1. oxygen interstitial (O_i) in the vicinity of the monolayer MoS2/a-HfO2 interface, 0.4 Å into the monolayer MoS2 from interface 1, bonded to 3 Hf at charge +1, bonded to 3 Hf at charge -2, Fermi level at the VBM of monolayer MoS2, against O2 molecules: r2SCAN+rVV10 (remark: one site in one model; its depth differs with its charge; not checked against measurements) formation energy of the defect with charge q = -1 1.49 eV, formation energy of the defect with charge q = -2 1.91 eV
2. C_Si defect near the SiO2/4H-SiC(11-20) interface after nitridation of the SiO2, 2.3 Å into the 4H-SiC from interface 1, at a site bonded to 3 C + 1 N, Fermi level at the VBM of 4H-SiC, against graphite and Si: HSE06 (remark: one site in one model; not checked against measurements) formation energy of the defect with charge q = +1 4.65 eV, formation energy of the defect with charge q = 0 4.36 eV, formation energy of the defect with charge q = -1 7.80 eV, formation energy of the defect with charge q = -2 11.16 eV
3. Si vacancy near the SiO2/Si(111) interface, 0.7 Å into the Si from interface 2, at a site bonded to 1 O + 3 Si, Fermi level at the VBM of Si, against Si: HISS (remark: one site in one model; not converged with the cell's size; not checked against measurements) formation energy of the defect with charge q = 0 3.89 eV
4. interstitial N near the interface of SiO2 on Si3N4, 1.7 Å into the amorphous SiO2 from interface 1, bonded to 3 Si at charge +1, bonded to 2 Si at charge -3, Fermi level at the VBM of amorphous Si3N4, against N2 molecules: r2SCAN (remark: one site in one model; includes a wider rearrangement of the stack; the defect moves or rebonds away from this site; not converged with the cell's size; its depth differs with its charge; not checked against measurements) formation energy of the defect with charge q = -2 5.98 eV, formation energy of the defect with charge q = -3 6.47 eV
5. a Si vacancy near the interface of HfO2 on Si(001), 3.0 Å into the Si from interface 2, the lower (001) face of Si against HfO2, at a site bonded to 4 Si, Fermi level at the VBM of Si, against Si: HSE06 (remark: one site in one model; not converged with the cell's size; not checked against measurements) formation energy of the defect with charge q = +2 3.43 eV
6. CHOH adsorbed on Ru(10-15) precovered with 2,3-dimethylbutadiene at 1.2 molecules per nm², 1.69 nm² cell, dmbd: 2,3-dimethylbutadiene: optB88-vdW//rev-vdW-DF2 (remark: the same calculation in rev-vdW-DF2 missed its lab check on clean surfaces) E_form (ref. CH4(g), H2O(g), H2(g)) 0.73 eV
7. interstitial H near the interface of SiO2 on the polar faces of Al0.25Ga0.75N, 3.6 Å into the amorphous SiO2 from interface 2, the N face, (000-1), of Al0.25Ga0.75N against SiO2, bonded to 1 O at charge +1, bonded to 1 Ga at charge -1, Fermi level at the VBM of Al0.25Ga0.75N, against H2 molecules: HISS (remark: one site in one model; not checked against measurements) formation energy of the defect with charge q = +1 -3.40 eV
8. CH2CH2OH on the Rh(111) surface at a hexafluoroacetylacetonate precoverage of 1.3 nm⁻², 1.57 nm² cell, hfac: hexafluoroacetylacetonate: RPBE//rev-vdW-DF2 (remark: the same calculation in rev-vdW-DF2 missed its lab check on clean surfaces) E_form (ref. CH4(g), H2O(g), H2(g)) 2.41 eV
9. O_i near the Al2O3/GaN(0001) interface, 5.9 Å into the GaN from interface 1, the Ga face, (0001), of GaN against Al2O3, bonded to 4 Ga at charge +2, bonded to 3 Ga + 1 N at charge 0, Fermi level at the VBM of GaN, against O2 molecules: r2SCAN (remark: one site in one model; not checked against measurements) formation energy of the defect with charge q = 0 1.75 eV
10. SiH3SiH2SiH2 coadsorbed with a pre-existing N(CH3)2 adlayer (3.7 per nm²) on Si-terminated C54-TiSi2(111), surface cell area 1.36 nm²: r2SCAN+rVV10//rev-vdW-DF2 (remark: the same calculation in rev-vdW-DF2 missed its lab check on clean surfaces; the layer rearranges into a higher form than its reference, and a lower one may exist; an adsorbed state may be short-lived) E_f (vs. SiH4(g), H2(g)) 0.07 eV, shift in adsorption energy vs. the clean surface (positive if weaker) 0.87 eV
11. single H trapped at an O vacancy in amorphous In–Hf–O with an In:Hf cation ratio of 5:1, mean over 6 sites with 4 In around the site, Fermi level at the conduction band minimum, against ½O2 and ½H2: HSE06 (remark: a learned potential made the glass; not checked against measurements) formation energy at charge +1 3.12 eV
12. interstitial oxygen in amorphous indium gallium zinc oxide (In:Ga:Zn = 3:1:2), at a site where it rests at charge 0 as a peroxide ion, with O bonded to Ga at 1.86 Å, In at 2.27 Å, and O bonded to Zn at 2.02 Å, In at 2.32 Å, Fermi level at the conduction band minimum, against ½O2: HISS (remark: a learned potential made the glass; not checked against measurements, and a related check on crystals missed; one site in one model) formation energy at charge -2 -1.36 eV
13. CH3CH2CHC adsorbed on Mo/Si-terminated tetragonal MoSi2(110): r2SCAN+rVV10//rev-vdW-DF2 (remark: the same calculation in rev-vdW-DF2 missed its lab check) E_f (vs. CH4(g), H2(g)) 2.93 eV
14. nitrogen substituting for oxygen in amorphous gallium zinc oxide with Ga:Zn = 2:1, at an O site with original bond lengths of 1.83 and 1.84 Å (Ga–O) and 2.02 Å (Zn–O), EF at the CBM, relative to ½N2 and ½O2: HSE06 (relaxed in HSE06) (remark: a learned potential made the glass; not checked against measurements, and a related check on crystals missed; one site in one model) formation energy at charge +1 6.53 eV, formation energy at charge 0 4.57 eV, formation energy at charge -1 3.81 eV
15. O-site N near the a-SiO2/a-InGaZnO4 interface, 1.3 Å into the amorphous InGaZnO4 from interface 1, at a site bonded to 1 Ga + 2 In, Fermi level at the VBM of amorphous InGaZnO4, against N2 molecules and O2 molecules: r2SCAN (remark: one site in one model; not checked against measurements) formation energy of the defect with charge q = 0 4.51 eV, formation energy of the defect with charge q = -1 5.83 eV
16. an O vacancy near the interface of amorphous La2O3 on amorphous HfO2, 0.5 Å into the amorphous La2O3 from interface 1, at a site bonded to 1 Hf + 3 La, Fermi level at the VBM of amorphous La2O3, against O2 molecules: HSE06 (remark: one site in one model; not checked against measurements) formation energy of the defect with charge q = +1 2.73 eV, formation energy of the defect with charge q = 0 6.41 eV, formation energy of the defect with charge q = -1 10.69 eV, formation energy of the defect with charge q = -2 15.25 eV
17. atomic H adsorbed on Ni/Si-terminated NiSi(111) precovered with 6.9 Cl per nm², 1.16 nm² cell: rev-vdW-DF2 (remark: this method missed its lab check on clean surfaces; the layer rearranges into a higher form than its reference, and a lower one may exist) formation energy with H2(g) as the reference state 0.03 eV, shift in adsorption energy vs. the clean surface (positive if weaker) 0.64 eV
18. cobalt–CH3CH(CH3)NCHCNCH(CH3)CH3 fragment on the Co/Si-terminated CoSi2(110) surface: optB88-vdW//rev-vdW-DF2 (remark: the same calculation in rev-vdW-DF2 missed its lab check) formation energy relative to Co(s), CH4(g), NH3(g) and H2(g) 5.17 eV
19. near-interface Fe interstitial in Si4O5N2/Si(001), 0.2 Å into the Si from interface 2, bonded to 1 N + 4 Si at charge +2, bonded to 1 N + 5 Si at charge -1, Fermi level at the VBM of Si, against bcc Fe: HISS (remark: one site in one model; a hybrid's energy for a metal is a doubtful reference; not checked against measurements) formation energy of the defect with charge q = +1 0.68 eV, formation energy of the defect with charge q = 0 2.24 eV
20. CH3C(CH2)(CH3)N adsorbed on Si-terminated TaSi2(10-12) with 15.7 × 10¹⁴ atoms/cm² of predeposited Si, surface cell area 1.53 nm²: r2SCAN+rVV10//rev-vdW-DF2 (remark: the same calculation in rev-vdW-DF2 missed its lab check on clean surfaces; the layer rearranges into a lower form than its reference; the layer has a lower arrangement that the search missed; the layer is metastable) E_form (ref. CH4(g), NH3(g), H2(g)) 1.76 eV
21. near-interface O interstitial in HfSiO4/Si(001), 0.5 Å into the Si from interface 2, the lower (001) face of Si against HfSiO4, bonded to 3 Si at charge +2, bonded to 2 Si at charge -2, Fermi level at the VBM of Si, against O2 molecules: HISS (remark: one site in one model; not checked against measurements) formation energy of the defect with charge q = 0 -4.22 eV
22. interstitial oxygen in amorphous indium gallium zinc oxide (In:Ga:Zn = 2:1:2), where the defect of charge 0 is a peroxide species, first O coordinated to Zn at 1.95 Å and In at 2.14 Å, second to In at 2.17 and 2.34 Å, EF at the bottom of the conduction band, with respect to 1/2 O2: HSE06 (remark: a learned potential made the glass; not checked against measurements, and a related check on crystals missed; one site in one model) formation energy at charge -2 -0.37 eV
23. SiCl3 adsorbed on Si-terminated NiSi2(111) precovered with 5.2 Cl per nm², surface cell area 1.15 nm²: r2SCAN+rVV10//rev-vdW-DF2 (remark: the same calculation in rev-vdW-DF2 missed its lab check on clean surfaces) E_form (ref. HCl(g), SiH4(g), H2(g)) -3.00 eV, shift in adsorption energy vs. the clean surface (positive if weaker) 0.50 eV
24. an N vacancy near the interface of Al2O3 on Al0.25Ga0.75N(0001), 1.5 Å into the Al0.25Ga0.75N from interface 1, the Ga face, (0001), of Al0.25Ga0.75N against Al2O3, at a site bonded to 1 Al + 3 Ga, Fermi level at the VBM of Al0.25Ga0.75N, against N2 molecules: HISS (remark: one site in one model; the defect moves or rebonds away from this site; a lower state of another sort isn't counted; not converged with the cell's size; not checked against measurements) formation energy of the defect with charge q = +3 -4.02 eV